DFT (PBE) run on Mn2OsPdSb2 in P-4m2 finished: volume = 19 A^3/atom
r2SCAN+U+rVV10 run on Mn3Br8 in C2/m finished: formation enthalpy = -1.0 eV/atom